Calculated properties

formula	case	theory	remark	result
the reaction ring-C6* → chain-C6* on Mo(110)	chain-C6: a chain of bare carbon atoms, ring-C6: a ring of bare carbon atoms	rev-vdW-DF2	not checked against measurements	reaction energy (each species adsorbed separately) -1.12 eV
hydrogenated amorphous silicon carbonitride (SiCN:H) with 39% H (modelled as Si36N22C28H54)	reaction Si-C + H2 → Si-H + H-C of one molecule with one Si-C bond, at one 1.92 Å bond picked as typical, with the attacked Si bonded to 2 N and 2 C, and the leaving C to 4 Si at angles of 98°, 106° and 108° to the bond	r²SCAN+rVV10	this method missed its lab check on reaction energies; the glass is a bond-switching model	reaction energy (from the free gas and the empty glass, negative if favourable) 1.22 eV
CH₃CCH₃(ads) → CH₃CCH₂(ads) + H(ads) on the W(110) surface	-	RPBE//rev-vdW-DF2	not checked against measurements	reaction energy (each species adsorbed separately) -1.17 eV
bare Cu(111)	reaction Hthd → C11H19O2* + H* (by C-H scission; Hthd = 2,2,6,6-tetramethyl-3,5-heptanedione (enol)), 1.48 nm² cell	RPBE//r²SCAN+rVV10	not checked against measurements	reaction energy (from the separated reactants to the adsorbed products) 2.22 eV
amorphous SiO2 with 4.1 OH per nm², carrying the product of O-H* + MoCl5 → O-MoCl4* + HCl	reaction MoCl4* + H2 → MoHCl3* + HCl, 1.45 nm² cell	rev-vdW-DF2//r²SCAN+rVV10	not checked against measurements; one patch of a glass that a learned potential made; the precursor's own reaction is doubtful; the slab has a lower form	reaction energy (from the separated reactants to the separated products) 1.07 eV
the reaction SiF* + H* → HF* + Si* on Si-terminated C49-TiSi2(021) (axes a < c < b)	-	optB88-vdW//rev-vdW-DF2	not checked against measurements	reaction energy (each species adsorbed separately) 1.67 eV
Ru(0001) with 1 ML of H in fcc hollow sites	reaction aniline → C6H6N* + H* (by C-H scission), 1.01 nm² cell	optB88-vdW//r²SCAN+rVV10	not checked against measurements	reaction energy (from the separated reactants to the adsorbed products, with the surface annealed) 1.28 eV
the reaction AlBrCl2* → AlCl2* + Br* on Al/Sc-terminated Al3Sc(111)	-	rev-vdW-DF2	this method puts whole depositions too far uphill	reaction energy (each species adsorbed separately) -0.20 eV
Rh(111) + 4.0 Cl nm⁻² (terrace)	etch step *RhCl2 + *Cl → RhCl3(g) (the Rh is an adatom, and takes Cl from the terrace), 0.99 nm² cell	r²SCAN+rVV10	not checked against measurements; r2SCAN+rVV10's magnetism here may be an artefact; the open-shell product is less sure	reaction energy (to the separated products) 5.16 eV; desorption energy of the gaseous product 4.91 eV
Si(100)-(2×1) with H-Si-Si-H surface dimers (one H per dimer atom)	reaction Si-H* + HfCp2Me2 → Si-Me* + HfH(C5H5)2Me (HfCp2Me2 = bis(cyclopentadienyl)dimethylhafnium), 1.18 nm² cell	r²SCAN+rVV10	not checked against measurements	reaction energy (from the separated reactants to the adsorbed products) -0.64 eV; reaction energy (from the separated reactants to the separated products) -0.15 eV; desorption energy of the gaseous product 0.48 eV
decomposition of adsorbed Al(acac)I2 to adsorbed Al(acac)I plus one I adatom on the Al/Co termination of CoAl(110)	acac: acetylacetonate	optB88-vdW//rev-vdW-DF2	this method puts whole depositions too far uphill; an adsorbate has partly split; a pose with a barely broken bond is lower	reaction energy (each species adsorbed separately) -0.03 eV
reaction Ir(chd)* + O* → Ir(cyclo[CH2CHCHCHCHCH])* + OH* on Ir(211)	chd: 1,3-cyclohexadiene	rev-vdW-DF2	this method puts whole depositions too far uphill	reaction energy (each species adsorbed separately) -0.29 eV
reaction CpH* → (Cp)* + H* on Si-terminated IrSi(011) (axes b < a < c)	-	optB88-vdW//rev-vdW-DF2	not checked against measurements	reaction energy (each species adsorbed separately) 0.42 eV
β-Si3N4(0001) with 6.0 OH and 6.0 NH per nm²	reaction EtOH → OEt* + H* (by O-H scission, opening one of the surface's Si-N bonds; EtOH = ethanol), 1.50 nm² cell	rev-vdW-DF2//r²SCAN+rVV10	not checked against measurements; the slab has a lower form	reaction energy (from the separated reactants to the adsorbed products) 0.47 eV
the reaction Co(CH2CHCH2)* → Co(CH2CHCH)* + H* on Si-terminated CoSi2(111)	-	r²SCAN+rVV10//rev-vdW-DF2	this method puts whole depositions too far uphill	reaction energy (each species adsorbed separately) 0.33 eV
the reaction HCl* → Cl* + H* on Al/Ir-terminated IrAl(110)	-	RPBE//rev-vdW-DF2	not checked against measurements	reaction energy (each species adsorbed separately) -1.08 eV